DFT results

Calculations on NiAs-type BiRh (r2SCAN-optimized geometry) with DFT-r2SCAN (remark: the lattice has imaginary phonons at 295 K in one or more functionals) yield a specific Sharvin conductance, (0001) plane of 0.744 ×10¹⁵ S/m², a specific Sharvin conductance, (10-10) plane of 0.869 ×10¹⁵ S/m², a specific Sharvin conductance, (11-20) plane of 0.856 ×10¹⁵ S/m² and a specific Sharvin conductance, (10-11) plane of 0.808 ×10¹⁵ S/m².

Calculations on BaPdSi3 in I4mm, no. 107 (r2SCAN-optimized geometry) with DFT-PBEsol yield a specific Sharvin conductance, (001) plane of 0.343 ×10¹⁵ S/m², a specific Sharvin conductance, (100) plane of 0.536 ×10¹⁵ S/m², a specific Sharvin conductance, (110) plane of 0.546 ×10¹⁵ S/m², a specific Sharvin conductance, (101) plane of 0.518 ×10¹⁵ S/m² and a specific Sharvin conductance, (111) plane of 0.534 ×10¹⁵ S/m².

Calculations on rutile platinum(IV) oxide (r2SCAN-optimized geometry) with DFT-r2SCAN (remark: it has a gap, or nearly one, in some functional, so may be no metal; the lattice has imaginary phonons at 295 K in one or more functionals) yield a specific Sharvin conductance, (001) plane of 0.203 ×10¹⁵ S/m², a specific Sharvin conductance, (100) plane of 0.212 ×10¹⁵ S/m², a specific Sharvin conductance, (110) plane of 0.201 ×10¹⁵ S/m², a specific Sharvin conductance, (101) plane of 0.208 ×10¹⁵ S/m² and a specific Sharvin conductance, (111) plane of 0.209 ×10¹⁵ S/m².

Calculations on Lu4Rh7Ge6 in Im-3m (r2SCAN structure) with DFT-HSE06 yield a specific Sharvin conductance, (001) plane of 0.293 ×10¹⁵ S/m², a specific Sharvin conductance, (110) plane of 0.306 ×10¹⁵ S/m² and a specific Sharvin conductance, (111) plane of 0.310 ×10¹⁵ S/m².